DFT results

We ran SG4 on In<sub>5</sub>P<sub>2</sub>Bi<sub>2</sub>Sb (space group C2, monoclinic) (biaxially strained by +1.5% in the (001) plane) and found that its ΔE vs. the undeformed cell is 2.827 meV atom⁻¹ and its half-trace of the in-plane stress tensor (compression negative) is 0.987 GPa. When Cu<sub>6</sub>SbVTe<sub>8</sub> (space group P-4m2, tetragonal) is calculated with MACE-MPA-0 (machine-learned potential), the ΔE<sub>f</sub> is -0.1 eV/atom. We ran revM11 on indium(III) sulfide (space group R-3m, rhombohedral) and found that its photon energy at which the absorption coefficient reaches 10 μm⁻¹ is 6.860 eV, its reflectance at 589 nm is 11.83 %, its index of refraction n for 589 nm light is 2.049, its k (589 nm) is 0.000, its index of refraction n for 193 nm light is 2.473 and its k (193 nm) is 0.001. Experiment gives In2S3 (γ, P-3m1) a refractive index of 3.06 (300 K, As-doped). We ran PET-OMat-S (machine-learned potential) on Cr<sub>3</sub>Mn<sub>4</sub> (space group I4/mmm, tetragonal) and found that its C<sub>44</sub> is 104.3 GPa, its Voigt-Reuss-Hill Poisson ratio ν<sub>VRH</sub> is 0.176, its speed of sound (longitudinal, polycrystalline) is 5.583 km s⁻¹, its speed of sound (shear waves, polycrystal) is 3.499 km s⁻¹ and its Debye temperature from elastic constants is 512.0 K. We ran r2SCAN+rVV10 on 1T-tin(IV) selenide (space group P-3m1, trigonal) (biaxially strained by +0.75% in the (10-10) plane) and found that its average electron effective mass is 0.33 m0. In experiments on unstrained SnSe2 (trigonal, P-3m1), the electron mass is 2.9 m_e (density-of-states). When PtCo<sub>3</sub>Al<sub>4</sub> (space group P4/mmm, tetragonal) is calculated with PET-OMat-S (machine-learned potential), the VRH shear modulus G is 88.40 GPa, the Young's modulus (Voigt–Reuss–Hill average) is 227.4 GPa, the C<sub>11</sub> is 301.0 GPa, the C<sub>12</sub> is 84.93 GPa, the C<sub>13</sub> is 149.4 GPa and the C<sub>33</sub> is 228.2 GPa. We ran SCAN+rVV10 on YPtSiGe (space group Cm, monoclinic) (remark: doubtful: it includes the strain energy of another functional's geometry) and found that its ΔE<sub>f</sub> is -1.1 eV/atom. We ran GGA-PBEsol on Au<sub>5</sub>Al (space group Pmmn, orthorhombic) and found that its lowest Γ-point phonon frequency excluding acoustic modes (imaginary reported as negative) is 40.03 1/cm. When WCo2Zn (space group P4/mmm) is calculated with HSE06, the compression modulus is 229 GPa. When Co5Ni3Pt2 (space group Amm2) (+6.75% shear strain between [010] and [001]) is calculated with r²SCAN, the average nearest-neighbour interatomic distance is 2.440 Å, the minimum distance from Ni to its nearest neighbors is 2.334 Å and the longest Ni bond length in the first coordination shell is 2.779 Å. We ran GGA-PBEsol on YPdGa (space group P-62m, hexagonal) (biaxially strained by -1.6% in the (0001) plane) and found that its computed energy gap is 0.0 eV. We ran r²SCAN on LaCoGe<sub>2</sub> (space group Cmcm, orthorhombic) and found that its mean atomic volume is 19 Å³ per atom.